Computed values

With PBE0-D3(BJ), we obtain for gaseous Ir(triaz)3 (triaz: 1,3-diisopropyltriazenido) a shortest Ir-N bond length (center to ligand) of 2.031 Å, an upper end of the range of central Ir to ligand N distances of 2.064 Å, an IAO atomic charge at the Ir center of 0.95 e and a QTAIM charge on the central Ir of 1.33 e.